compound  space group  system  functional  remark  density of states within about 0.4 eV of the Fermi level [states/eV per atom]
cubic Ta6GeSi  Pm-3  -  r2SCAN meta-GGA  -  0.887
orthorhombic Ta4NbN5  Amm2  O at the N position (site 4 of 5), 10% O substitution  DFT (PBEsol)  doubtful  0.141
Pt6Au5Zn  P-6m2  Ag substituting for Au (site 2 of 3), 20% Ag  LDA+SOC  -  0.515
PbRu3O8  Cmmm  -  optB86b-vdW  -  0.625
Heusler LiAg2In  Fm-3m  neutral Li vacancy, 32-atom cell  PW91  doubtful  0.312
fluorite-type AuAl2  -  Cu at the Au position, 1 of 16 replaced  DFT-LDA  doubtful  0.336
hcp Ir  -  -  r2SCAN meta-GGA  -  1.162
trigonal AuCuSn2  P3m1  In at the Sn position (site 1 of 6), 5.56% In substitution  PBE+D3(BJ)  -  0.327